| compound | symmetry | case | method | remark | result |
|---|---|---|---|---|---|
| tetragonal Zr2Ti2CrN5 | I4mm | - | r2SCAN | not the ground state | unit-cell edge length a 3.121 Å; length of lattice vector c 21.77 Å; ρ 6.269 g/cm3; mean distance to the closest neighbouring atom 2.102 Å; minimum distance between any two atoms 2.029 Å |
| triclinic Cs2AuCdO | P-1 | neutral Au-on-Cd antisite, 30-atom cell | r2SCAN | - | average outward displacement of the defect's nearest neighbors 0.519 Å; maximum host-atom displacement Δr_max 1.110 Å |
| orthorhombic Ti3MoC3(001) | Cmcm | 6.4 Å film | HSE12s | doubtful: it includes the strain energy of another functional's geometry | surface energy 1.96 J/m² |
| tetragonal Pt9In2Bi | P4/mmm | substitutional Sb on the Bi site, 1 in 4 | PET-OMat-S (machine-learned potential) | - | ΔE_sub -0.63 eV |
| hexagonal ordered ScTe0.5Se0.5 | P6_3/mmc | substitutional S on the Te site, 1 in 8 | SevenNet-0 (machine-learned potential) | - | ΔE_sub -0.93 eV |
| BaSrNi2O6 | P-6m2 | - | PBEsol | - | largest normal-mode wavenumber at the simulation cell's Brillouin-zone center 654.5 cm^-1 |
| orthorhombic CsPrZnTe3 | Cmcm | substitutional S on the Te site (6-fold site), 16.7% S | PBEsol | - | unit-cell edge length a 4.375 Å; length of lattice vector b 16.40 Å; length of lattice vector c 11.42 Å; doped-site bond distance d_avg, averaged over the 2 nearest neighbours 2.556 Å; relative variation of the volume per atom -6.417 % |
| monoclinic ordered InTe0.5Se0.5 | Cm | 2D slab, 2 layers | MGGAC | doubtful | electron affinity χ 3.78 eV |